| formula | symmetry | system | method | remark | density of states within about 0.4 eV of the Fermi energy [states/eV per atom] | spin polarisation in the vicinity of the Fermi level [%] | total spin moment per cell [Bohr magnetons] | maximum atom-resolved spin moment [Bohr magnetons] |
|---|---|---|---|---|---|---|---|---|
| Mn2Na2AsSb | P4mm | Cu atom occupying a Mn lattice site, with 25% copper | DFT (PBE) | not the ground state | 0.588 | -9.34 | 11.18 | 3.413 |